hexagonal lanthana (P-3m1, #164), Y substitutional on La adjacent to an Y substitutional on La, charge state +1, total spin 1/2, point group approx. Cs by DD-PBE0 on HSE06 geometries -> total net spin on lanthanum atoms 0.00 electrons, total net spin on oxygen atoms 1.02 electrons, total net spin on yttrium atoms -0.02 electrons
single Cu atom adsorbed on the Pt(111) surface at 1/4 ML C coverage by RPBE (remark: not checked against measurements; the added element's arrangement is assumed) -> hopping barrier along the easiest diffusion direction 0.368 eV
reaction Ru(acac)3(g) + 1/2 H2(g) → Ru(s) + Hacac(g) + 2 CH2CO(g) + 5/2 C2H4(g) + CO2(g), Hacac: acetylacetone (enol), acac: acetylacetonate by ωB97M-V with measured sublimation enthalpies (remark: this method missed its lab check) -> enthalpy change of the reaction at 298 K 3.08 eV
Ti2AlN (P63/mmc), Cl trapped at a vacancy of Ti, Cl next to 3 Ti, one Al atom moved from its own site to a site of Ti by r2SCAN meta-GGA -> q<sub>Bader</sub>(Cl) -0.96 e, volume of the Cl atom's Bader basin 19.8 Å³
α-Ga2O3 (R-3c) with F on 1.04% of the O sites (6.5×10²⁰ cm⁻³), periodic array of neutral dopants, at the undoped r2SCAN lattice, no spin-orbit coupling by LAK on r2SCAN geometries (remark: the same calculation in HSE06 missed its lab check) -> Fermi energy referenced to the VBM 4.657 eV, electron optical mass 0.376 m_0, bare plasma frequency ω<sub>p</sub> 1.54 eV
wurtzite GaN (P63mc), Mn on Ga's site next to interstitial Li, charge +1, spin 2, about C1 symmetry, nucleus: Ga with 4 N at 1.89 to 2.01 Å and 1 Li at 2.33 Å, 3.4 Å from the atom with the most spin by PBEsol on HSE06 geometries (remark: the isotropic part lacks core polarization) -> gallium-69 contact hyperfine constant 24.1 MHz, b(⁶⁹Ga) (axial hf term, A∥ = a + 2b) 1.19 MHz
amorphous HfO<sub>2</sub> surface model (OH coverage = 6.7 nm⁻²), band of the Hf-Cl stretch of Cl bonded to Hf (mixed with the antisymmetric Hf-O stretch of OH bonded to two Hf; the higher in wavenumber of 2 such; one mode per cell) at the reacting site after the step O-HfCl3* + H2O → O-HfCl2(OH)* + HCl (earlier: HfCl4 binds at O-H and loses Cl as HCl), supercell cross-section 1.2 nm² by DFT (PBEsol) (remark: not checked against measurements; one small patch, and a learned potential made the glass; the product may have lower forms; less sure, as it couples to atoms that were held) -> I<sub>IR</sub> per cell (E ⊥ surface) 29 km/mol
pristine (-111) facet of m-ZrO<sub>2</sub>, F atom (in F4W; bonded to W; one of 2 alike) of the adsorbed product of the step WF5* → WF4* + F* (earlier: WF6 dissociates at its bond to F), surface concentration Γ = 0.75 nm⁻² by r2SCAN ΔSCF on r2SCAN+rVV10 geometries (remark: not checked against measurements; the product may have lower forms) -> F 1s XPS chemical shift referenced to the F atom bonded to W in the free WF<sub>6</sub> molecule -2.76 eV, ΔBE_initial(F 1s) vs. F bonded to W in WF<sub>6</sub>(g) -1.53 eV, F 1s BE shift due to final-state effects, referenced to F bound to W in WF<sub>6</sub> vapor -1.23 eV
interstitial H in the HfO<sub>2</sub>/Ge(001) interface region, interface 2, HfO<sub>2</sub> against the lower (001) face of Ge, 5.3 Å into the Ge, bonded to 2 Ge when charged +1, to 1 Ge when charged -1 by HISS (remark: one site in one model; a metastable level in HSE06; its depth differs with its charge; the same calculation in HSE06 missed its lab check) -> trap energy E<sub>T</sub> − E<sub>V</sub> for the +1/0 transition, referenced to the Ge valence band 0.85 eV
uncovered (110) face of tantalum, C atom (in C5MoO5; bonded to O and Mo; one of 2 alike) of the adsorbed product of the step Mo(CO)6 → Mo(CO)5* + CO*, surface concentration Γ = 0.81 nm⁻² by RPBE ΔSCF on r2SCAN+rVV10 geometries (remark: not checked against measurements; the product may have lower forms) -> C 1s core-level shift (work function of the adsorbate-free surface added) with respect to C bound to O and Mo in gaseous molybdenum hexacarbonyl -2.79 eV
non-crystalline Ga-Zn oxide of metal composition Ga:Zn = 1:5, Zn atom (bonded to 5 O; 2.64 Å from the defect) at interstitial H (charge +1; as a hydroxyl; nearest metals Zn at 2.4 Å, Zn at 2.5 Å, Zn at 2.5 Å, Zn at 2.6 Å and Zn at 2.8 Å) by r2SCAN meta-GGA (remark: not checked against measurements; a learned potential made the glass; includes a lasting rearrangement of the glass; without the cell's charged background, about 0.2 eV higher per unit of positive charge; with the core hole its sign may differ) -> Zn 1s binding energy shift in the initial-state approximation, relative to the Zn mean in the pristine film -0.18 eV, Zn 1s binding energy shift in the initial-state approximation, relative to the same atom without the defect -0.06 eV
Ga<sub>3</sub>AlP<sub>4</sub> (P-43m, #215), Sb substitutional on Al, chemically ordered alloy by r2SCAN with HSE06 band edges -> maximum stable charge state 2 e, lower limit of the stable charge states 0.00 e
(0001)-oriented β-Si<sub>3</sub>N<sub>4</sub> with 6.0 NH<sub>2</sub> and 6.0 NH surface species per nm², band of the N-H stretch of weakly hydrogen-bonded NH bonded to two Si (one mode per cell) at the reacting site before the step N-HfCl3* + N2H4 → N-HfCl2(NHNH2)* + HCl (earlier: HfCl4 binds at N-H and loses Cl as HCl), supercell cross-section 1.5 nm² by r2SCAN+rVV10 (remark: such values missed their lab check in r2SCAN+rVV10) -> harmonic vibrational frequency 3366 1/cm, harmonic frequency ω of the deuterated analog (D for H) 2459 1/cm
reaction HI* + O* → OH* + I* on Si-terminated ZrSi2(021) (axes c < a < b) by harmonic transition-state theory on optB88-vdW//rev-vdW-DF2 (remark: the same calculation in rev-vdW-DF2 missed its lab check on barriers) -> log10 k<sub>fwd</sub> (s⁻¹ per site, unit coverages) at 200 °C 9.8, log10 k<sub>fwd</sub> (s⁻¹ per site, unit coverages) at 300 °C 10.2, log10 k<sub>fwd</sub> (s⁻¹ per site, unit coverages) at 400 °C 10.5, 300 °C reverse rate constant per site at unit coverages, log10(k/s⁻¹) 0.6
reaction Rh(cyclo[CCHCHCHCH])* → Rh* + cyclo[CCHCHCHCH]* on Si-terminated MnP-type RhSi(011) (axes b < a < c) precovered with 15.2 Si per nm², cell cross-section 1.58 nm^2 by harmonic transition-state theory on r2SCAN+rVV10//rev-vdW-DF2 (remark: the same calculation in rev-vdW-DF2 missed its lab check on clean surfaces' barriers; the saddle has no imaginary mode on a rigid slab; the surface itself rearranges) -> 300 °C reverse rate constant per site at unit coverages, log10(k/s⁻¹) 3.5
clean (101)-oriented anatase-type TiO<sub>2</sub> surface, N atom (in C8H24N4Ta; bonded to 2 C and Ta) of the adsorbed product of the step Ta(NMe2)5 → Ta(NMe2)4* + NMe2*, surface concentration Γ = 0.86 nm⁻² by r2SCAN+rVV10 (remark: the product may have lower forms) -> d<sub>min</sub>(N–C) 1.45 Å, distance from N to its farthest bonded C neighbor 1.46 Å, bond distance R(N–Ta) 2.02 Å, vertical position with respect to the top non-H surface atom prior to adsorption 3.2 Å